## ordered MoTe1.5Se0.5 in P3m1, No. 156
r2SCAN+rVV10 results
rms displacement along one axis at 298 K (Mo): 0.074 Å
rms displacement along one axis at 298 K (Te): 0.079 Å
rms displacement along one axis at 298 K (Se): 0.080 Å

## barium cyanate in R-3c, No. 167
r2SCAN results
mean on site force constant (Ba): 92 N/m
mean on site force constant (C): 839 N/m
mean on site force constant (O): 375 N/m
mean on site force constant (N): 581 N/m